Computed values

At the PBE0-D3(BJ)//ωB97X-D3(BJ) level, gaseous Ru(CO)(N2) (name: carbonyl(dinitrogen)ruthenium) (remark: not checked against measurements) shows a vertical ionization energy of 7.63 eV, an adiabatic ionization energy of 7.53 eV, a vertical electron affinity of 1.09 eV, an adiabatic electron affinity of 1.24 eV and an anion vertical detachment energy of 1.26 eV. At the r2SCAN+rVV10 + harmonic transition-state theory on rescaled rev-vdW-DF2 geometries and vibrations level, inward diffusion of H at the Al-terminated Al3Ti(110) surface (1.4 H atoms/nm², from its most stable site on the surface to that up to 2.15 Å deep, no tunneling) (remark: not checked against measurements) shows a log10 of the rate constant in s⁻¹ (200 °C) of 7.1, a log10 of the rate constant in s⁻¹ (300 °C) of 8.2 and a log10 of the rate constant in s⁻¹ (400 °C) of 8.9. According to HSE06-D3(BJ)//r2SCAN+rVV10, the reaction O-H* + RuCp2 → O-Ru(C5H5)* + CpH (RuCp2 = bis(cyclopentadienyl)ruthenium) at a full inhibitor layer of acetic acid (bound by AcOH + OH* → C2H3O2* + H2O; 3.4 per nm²) on a-SiO₂ slab with 4.1 surface OH per nm² (lateral cell area: 1.45 nm²) (remark: not checked against measurements; an unconfirmed saddle; one patch of a glass that a learned potential made; the slab has a lower form) has a transition-state energy (relative to the separated reactants) of 2.88 eV, an activation barrier (from the adsorbed state) of 3.57 eV and a shift of the transition-state energy by the inhibitor (inhibited less uninhibited surface, each at its best site) of 2.10 eV. At the LAK + Boltzmann transport level, one aluminum atom per cell adsorbed on CsCl-type NiAl(110) (surface cell area 93 Å²) (remark: the same calculation in r2SCAN missed its lab check on pure metals) shows a diffuseness 1 - p of electron scattering (share of drift momentum lost, 0 if specular) of 0.464, an added resistivity times thickness per surface of a thick film (averaged over current directions) of 6.46 μΩ cm nm, an added resistivity times thickness per surface of a thick film (current along [001]) of 4.61 μΩ cm nm, an added resistivity times thickness per surface of a thick film (current along [1-10]) of 8.31 μΩ cm nm, a diffuse-scattering cross-section per defect of 22.1 Å² and a rise in resistivity times thickness over the clean surface's, scaled to one defect per nm² of 3.08 μΩ cm nm. According to r2SCAN-D4//ωB97X-D3(BJ), the gas-phase dissociative electron attachment e⁻ + InMe3(CO) → InMe2(CO)⁻ + CH3 (remark: not checked against measurements) has a thermochemical threshold energy at 0 K of 1.17 eV. At the r2SCAN ΔSCF on r2SCAN+rVV10 geometries level, a Cl atom (bonded to Si; one of 4 alike) of intact adsorbed Si2Cl6 on clean (0001) surface of ruthenium (θ = 0.99 nm⁻²) (remark: its lab check passed, but had no case like this; at best metastable, as a reacted form is lower; a charge-transfer final state, so the main line may lie higher) shows a core-level Cl 2p3/2 binding energy (from the Fermi level, calibrated to one measured line) of 200.50 eV. According to B3LYP-D4/C-PCM, the first transition state in the aqueous cleavage of the Si-Si bond of SiH2(OH)-SiH2PH2 (a cluster model of phosphorus-doped silicon) by HF (3 further explicit waters, etchant at 1 mol/L, associative path; at this point: Si-F forms and H transfer) has a Si-Si distance (bond to the leaving group) of 2.346 Å, a magnitude of the imaginary frequency of 148 cm-1, a Si-F distance (forming bond) of 2.141 Å and an angle between the forming bond and the bond to the leaving group of 81 degrees. According to DFT-HSE06, migration of the B interstitial in C-type Sc₂O₃ (path: the lowest for long-range travel, charge +3) (remark: not checked against measurements) has a migration barrier of 2.26 eV. According to RPBE + Boltzmann transport, LuPdAl (No. 189) (remark: the same calculation in r2SCAN missed its lab check; the phonons aren't converged; the lattice has imaginary phonons at 295 K in one or more functionals) has an electron mean free path at 295 K, as ρλ over the phonon-limited resistivity (along a) of 4.98 nm, an electron mean free path at 295 K, as ρλ over the phonon-limited resistivity (along c) of 4.22 nm, a current-weighted electron mean free path at 295 K (along a) of 5.38 nm and a current-weighted electron mean free path at 295 K (along c) of 4.97 nm. According to r2SCAN + transition-state theory with r2SCAN vibrations, the adatom in the Mo/bcc-Mo(321) system (unreconstructed) (remark: this method missed its lab check) has a log10 of the defect's own diffusion coefficient in cm²/s at 300 °C (across [-111]) of -16.0, a log10 of the surface mass-transport diffusivity δD in cm³/s at 100 °C (across [-111]) of -39.5, a log10 of the surface mass-transport diffusivity δD in cm³/s at 300 °C (across [-111]) of -28.9 and a log10 of the surface mass-transport diffusivity δD in cm³/s at 400 °C (across [-111]) of -25.9. According to DD-RSH-CAM, interstitial Ni (Niᵢ) in Ge (remark: a lower state may be missing; a further charge may be stable; this method missed its lab check) has a highest stable charge of 1 e and a lowest stable charge of 0.00 e. At the r2SCAN ΔSCF on r2SCAN+rVV10 geometries level, a Si atom (in C6H15O3Si; bonded to 3 O, and to Si of the surface) of the adsorbed product of the step Si-H* + Si(OEt)4 → Si-Si(OEt)3* + EtOH on H-covered Si(100)-p(2×1) with all dimers doubly occupied (one H per dimer Si) (θ = 0.85 nm⁻²) (remark: not checked against measurements; the product may have lower forms) shows a core-level Si 2p3/2 binding-energy shift (relative to Si bonded to 4 O in gaseous Si(OEt)4) of -1.53 eV, an initial-state part of the Si 2p3/2 shift (relative to Si bonded to 4 O in gaseous Si(OEt)4) of 0.48 eV and a final-state (screening) part of the Si 2p3/2 shift (relative to Si bonded to 4 O in gaseous Si(OEt)4) of -2.01 eV.